First-principles data

Q: What does B3LYP-D4/C-PCM with no outer waters give for [Mg(HSO4)(H2O)5]⁺(aq) (octahedral, singlet, ligand bound by 1 sulfuryl O, protonated at sulfuryl O; ligand, in any protonation state: sulfate)?
A: The Mg–O(sulphuryl) bond length is 2.079 angstrom, the minimum Mg–O(H2O) bond distance is 2.071 angstrom and the longest Mg–OH2 bond length is 2.149 angstrom.